{"compound": "HfZrO4", "space_group": "Pc", "system": "vacancy of Hf next to a vacancy of O, polar orthorhombic phase, Hf and Zr in alternate (001) planes, charge -3, spin 1/2, on the O site with 2 Hf and 1 Zr at a mean 2.11 Å, about C1 symmetry, nucleus: Zr with 7 O at 2.04 to 2.28 Å, 3.55 Å from the atom with the most spin", "method": "PBEsol on HSE06 geometries", "remark": "not checked against measurements", "quadrupolar coupling constant of ⁹¹Zr [MHz]": 22.1}
{"compound": "monoclinic zirconia", "space_group": "P21/c, #14", "system": "oxygen divacancy, charge -1, spin 1/2, on the O site with 4 Zr at a mean 2.21 Å and the O site with 4 Zr at a mean 2.21 Å, about Ci symmetry, nucleus: Zr with 5 O at 2.06 to 2.26 Å, with the most spin, mean of 2 alike", "method": "PBEsol on HSE06 geometries", "remark": "not checked against measurements; the sign means little, as η is near 1", "quadrupolar coupling constant of ⁹¹Zr [MHz]": -25.6}
{"compound": "zircon (ZrSiO4)", "system": "vacant O site, charge -1, spin 1/2, about Cs symmetry, nucleus: Zr with 7 O at 2.11 to 2.29 Å, 3.56 Å from the atom with the most spin", "method": "PBEsol on HSE06 geometries", "remark": "not checked against measurements", "quadrupolar coupling constant of ⁹¹Zr [MHz]": -35.6}